Calculated properties

formula & space group & system & functional & remark & result \\
\hline
amorphous In-Ga-Zn oxide (In:Ga:Zn = 4:1:1) & - & H atom (of a hydroxyl; nearest O at 0.969 and 2.29 Å; its O has Zn at 2.06 Å (which has 4 O), In at 2.28 Å (6 O), In at 2.32 Å (5 O)) at interstitial H (charge -1; as a hydroxyl; nearest metals Zn at 2.4 Å, In at 2.6 Å, In at 2.7 Å, In at 3.0 Å and In at 3.3 Å) & r²SCAN & such values missed their lab check, which had only other elements; a learned potential made the glass; metals trap two of the electrons, and in HSE06 such forms are almost never as stable as charge +1; includes a lasting rearrangement of the glass & ²H quadrupolar coupling constant (C_Q) 0.292 MHz; quadrupolar asymmetry parameter ηQ 0.04 \\
alpha-quartz silica & P3₂21, No. 154 & Liᵢ–C_Si, most stable geometry for each charge state & HSE06 & the supercell may bias an open shell's anisotropy; not checked against measurements & slope of the defect formation energy versus biaxial strain in the (001) plane (tensile positive) for charge state 0 -26 meV/%; dE_f/dε for uniaxial stress ∥ [100] (ε > 0 in tension, q = 0, min. over orientations) -50 meV/%; highest slope of formation energy vs. tensile strain among defect orientations, uniaxial stress along [100], charge 0 15 meV/% \\
a-Al₂O₃/a-InGa₃Zn₂O₈ stack & - & O atom (bonded to 1 Al at 1.81 Å, 1 Ga at 1.82 Å and 1 In at 2.24 Å; 1.9 Å from the defect's centre; 0.6 Å into the amorphous InGa3Zn2O8 from the interface) at an O vacancy (charge +2; 0.2 Å into the amorphous InGa3Zn2O8 from the interface) in a stack & PBEsol ΔSCF on HSE06 geometries & atoms' shifts narrowly missed their lab check; one small model of the interface; includes a wider rearrangement of the stack & O 1s binding energy shift relative to the average inside the defect-free amorphous InGa₃Zn₂O₈ 0.51 eV; initial-state term of the O 1s XPS chemical shift, measured from the mean peak position within the amorphous InGa₃Zn₂O₈ layer of the model without the defect 0.21 eV; screening contribution to the O 1s binding-energy shift with respect to the average inside the a-InGa₃Zn₂O₈ without the defect 0.30 eV \\
AlN (aluminum nitride) & - & Nᵢ–B_Al, charge state +1, S = 1, approximately Cs symmetry & DD-PBE0 on HSE06 geometries & such values missed their lab check; the ground state is unsure; not corrected for spin contamination; values under 150 MHz may be the supercell's & spin-spin contribution to the zero-field splitting D 16899 MHz; unsigned ZFS E value (electron spin dipolar term only) 134 MHz \\
HCHO(a) → CH₂(a) + O(a) on Ru(0001) precovered with 1.3 2,4-dimethylpentadienyl/nm² & - & 1.59 nm² cell, dmpd: 2,4-dimethylpentadienyl & harmonic transition-state theory on RPBE//rev-vdW-DF2 & - & decadic logarithm of the forward rate coefficient in s⁻¹ at 200 °C 2.4; decadic logarithm of the forward rate coefficient in s⁻¹ at 300 °C 4.3; decadic logarithm of the forward rate coefficient in s⁻¹ at 400 °C 5.7; log10(k_rev/s⁻¹) at 300 °C, per site at unit coverages -4.7 \\
gaseous SnMeEt & - & name: ethyl(methyl)tin & G0W0@ωB97X-D3(BJ)//ωB97X-D3(BJ) & - & ionization energy of occupied level 1, counted from the highest, degenerate levels grouped 8.0 eV \\
amorphous In-Ga oxide (In:Ga = 1:2) & - & Ga atom (bonded to 5 O; 3.96 Å from the defect) at interstitial H (charge -1; as a hydroxyl; nearest metals Ga at 2.5 Å, In at 2.7 Å, Ga at 2.8 Å, Ga at 3.0 Å and In at 3.1 Å) & LAK on r2SCAN geometries & such values missed their lab check; a learned potential made the glass; metals trap two of the electrons, and in HSE06 such forms are almost never as stable as charge +1 & C_Q(⁷¹Ga) -33.0 MHz \\
N on C's site with added H near the interface of nitrided SiO2 on the polar faces of 4H-SiC & - & 3.8 Å into the 4H-SiC from interface 1, the Si face, (0001), of 4H-SiC against nitrided SiO2 & HSE06 & one site in one model & net spin moment, q = 0 0.00 μ_B \\
gaseous YEt2(NH2) & - & name: amidodiethylyttrium & binary-encounter-Bethe (BEB) theory on G0W0 levels//ωB97X-D3(BJ) & not checked against measurements & Maxwellian-averaged ionization rate coefficient at an electron temperature of 2 eV 1.3e-15 m³/s; Maxwellian-averaged ionization rate coefficient at an electron temperature of 3 eV 7.5e-15 m³/s; Maxwellian-averaged ionization rate coefficient at an electron temperature of 5 eV 3.8e-14 m³/s; Maxwellian-averaged ionization rate coefficient at an electron temperature of 10 eV 1.7e-13 m³/s \\
wz-GaN with a cation-site Lu concentration of 33.3% & - & ε = -3% (biaxial), (0001) film, Ga₃₂Lu₁₆N₄₈ SQS supercell, collective wurtzite-to-wurtzite inversion via the layered-hexagonal geometry & HSE06 on r2SCAN+rVV10 geometries & - & computed Eg (at the transition state) 2.45 eV \\
(2×2)-O_fcc/Ir(111) at θ_O = 0.25 & - & surface O atom (bonded to Ir, and to Ti of the adsorbate; 0.8 Å above the adsorbate-free surface's top heavy atom) beside intact adsorbed TiI4, adsorbed at a surface density of 0.98 × 10¹⁴ per cm² & r2SCAN ΔSCF on r2SCAN+rVV10 geometries & its lab check passed, but had no case like this; at best metastable, as a reacted form is lower; a bond of the surface opens & O 1s core-level binding energy relative to EF (calibrated against one experimental peak) 529.41 eV \\
PdSi & Pnma & free-standing 1.36 nm diameter [010] nanowire, 34 atoms per repeat, as Pd17Si17 & RPBE on rescaled r2SCAN geometries & not checked against measurements & E − E_bulk per atom at 0 K 0.362 eV per atom; (E − E_bulk)/A at 0 K (A the nominal surface area) 1.30 J m⁻² \\
gas-phase oxidative-addition pathway from RhCl(PF₃) + H₂S to RhH(SH)Cl(PF₃) & - & - & CCSD(T)//ωB97X-D3(BJ) & the same calculation in ωB97M-V missed its lab check on activation energies; its basis overbinds saddles with such heavy atoms, so the barrier is probably too low & ΔH‡ (298 K, triplet path, vs. separated reactants) 8.1 kJ mol⁻¹ \\
Si2H6 adsorbed on chlorinated monoclinic HfO2(-111), with 2.3 terminal Cl and 6.9 bridging Cl per nm² & - & coverage 0.76 per nm², intact & rev-vdW-DF2//r2SCAN+rVV10 & not checked against measurements & energy of adsorption, negative when adsorption is favorable -0.29 eV \\
amorphous In-Ga-Zn-O (In:Ga:Zn = 1:3:6) & - & In atom (with a share of the trapped electrons; neighbours O at 2.18, 2.19, 2.22 and 2.41 Å; nearest metal Zn at 2.59 Å; 2.67 Å from the defect) at interstitial H (charge -1; as a hydroxyl; nearest metals Zn at 2.4 Å, Zn at 2.4 Å, Ga at 2.6 Å, In at 2.7 Å and Ga at 3.0 Å) & r²SCAN & a learned potential made the glass; metals trap two of the electrons, and in HSE06 such forms are almost never as stable as charge +1; includes a lasting rearrangement of the glass & ns(defect) − ns(no defect) within the same atom's sphere 0.15 \\
amorphous GaZnO_x (Ga/Zn = 1/5) & - & O atom (bonded to 4 Zn; 3.84 Å from the defect) at interstitial H (charge +1; as a hydroxyl; nearest metals Zn at 2.4 Å, Zn at 2.4 Å, Zn at 2.5 Å, Zn at 2.5 Å and Zn at 2.7 Å) & HSE06 on r2SCAN geometries & such values missed their lab check; a learned potential made the glass & electric quadrupole coupling constant C_Q of the O-17 nucleus 1.42 MHz \\
m-HfO₂(010) with TiN(001) top and bottom electrodes and 3.7 additional O atoms per nm² & - & added Si atom (bonded to 4 O at 1.61 to 1.69 Å; 3.6 Å into the monoclinic HfO2(010) from the electrode's outer plane) at Si on Hf's site (3.6 Å into the monoclinic HfO2(010) from the electrode's outer plane) in a stack & PBEsol ΔSCF on r2SCAN geometries & atoms' shifts narrowly missed their lab check; one small model of the interface; includes a wider rearrangement of the stack; the oxide's binding energies are probably too high & Fermi-level-referenced Si 2p binding energy (calibrated with one measured line) 102.72 eV \\
C (carbon) & Fd-3m, No. 227 & Hᵢ–Sn_C, charge +1, nearly C3v symmetry, local vibrational mode: the 2nd highest of 2, a bend or wag of H across its bond to C, 2-fold degenerate & r²SCAN & - & KE(defect H)/KE(mode) 0.59; largest single-atom fractional contribution to the kinetic energy of the mode among 5 nearby carbon atoms 0.06; fraction of the mode's kinetic energy on a C atom 1.03 Å from the defect's H atom 0.06; normalized kinetic energy distribution (KED) weight of the C atom contributing 2nd most to the mode out of 5 nearby 0.05; modal KE fraction (nearby C, 3rd highest value of 5) 0.05; fraction of the mode's kinetic energy on a nearby C atom (4th largest contribution among 5 such atoms) 0.04 \\
amorphous In-Ga-Zn-O (In:Ga:Zn = 1:4:1) & - & In atom (bonded to 6 O; 3.69 Å from the defect) at an O vacancy (charge +2; the missing O was bonded to 1 In, 2 Ga and 1 Zn; nearest metals Ga at 1.9 Å, Zn at 2.2 Å, In at 2.3 Å, Ga at 2.4 Å and Ga at 3.5 Å) & r²SCAN & not checked against measurements; a learned potential made the glass; includes a lasting rearrangement of the glass; without the cell's charged background, about 0.2 eV higher per unit of positive charge; with the core hole its sign may differ & initial-state chemical shift of the In 1s binding energy from its mean in the defect-free film 0.12 eV; In 1s binding energy shift in the initial-state approximation, relative to the same atom without the defect 0.05 eV \\
(Sc, W) co-doped monoclinic ZrO₂ (P21/c) with 12.5% Sc and 6.25% W on the cation sites & - & fully relaxed, single Zr₂₆Sc₄W₂O₆₄ SQS & r2SCAN+rVV10 & - & effective number of nearest neighbors of O 3.3; average bond length of O 2.123 angstrom \\
adsorbate-free Mo(110) & - & surface Mo atom (bonded to 10 Mo, and to N of the adsorbate; 0.1 Å above the adsorbate-free surface's top heavy atom; one of 3 alike) beside intact adsorbed NH, adsorbed at a surface density of 0.89 × 10¹⁴ per cm² & RPBE ΔSCF on r2SCAN+rVV10 geometries & - & Mo 3d5/2 core-level binding energy relative to EF (calibrated against one experimental peak) 227.88 eV; XPS chemical shift of Mo 3d5/2 from the substrate component -0.02 eV \\
gaseous Ni(CO)3(NMe3) & - & name: tricarbonyl(trimethylamine)nickel & binary-encounter-Bethe (BEB) theory on G0W0 levels//ωB97X-D3(BJ) & not checked against measurements & maximum total EI cross section 24.7 Å²; electron energy E_max at peak ionization cross section 90 eV \\
SiCl₄ on MnP-type RhSi(011) (axes b < a < c), Si termination, precovered with 20.2 Rh per nm² & - & surface cell area 1.58 nm² & r2SCAN+rVV10//rev-vdW-DF2 & the same calculation in rev-vdW-DF2 missed its lab check on clean surfaces; it binds differently on the clean surface & shift in adsorption energy vs. the clean surface (positive if weaker) -0.58 eV \\
the reaction SiCH3* + H* → CH4* + Si* on Si/Ti-terminated C54-TiSi2(131) (axes a < b < c) & - & - & rev-vdW-DF2 & - & stretched C-Si bond length in the TS geometry (bond breaking) 2.18 angstrom; r(C···H) of the newly forming bond in the transition structure 1.49 angstrom; rigid-slab imaginary frequency at the first-order saddle point, given as a positive number 1287 cm-1; net charge on the adsorbate at the saddle point (Bader partitioning) -0.24 e; ZPE correction to Ea,fwd -0.06 eV \\